Crystal & System & Method & Remark & Dissolution energy of bixbyite Gd2O3 with displaced host cations forming monoclinic HfO2 [eV per Gd] \\
\hline
unsupported 6-cation-layer (010) slab cleaved from ferroelectric o-HfO2 (Pca21) & polarization along c, 2×1 supercell of 53 Å², unpassivated, 2 Gd on Hf sites plus 1 V_O, dopants in the central layers & r2SCAN on r2SCAN+rVV10 geometries & not checked against measurements; includes the doped film's leaving its phase & -0.424 \\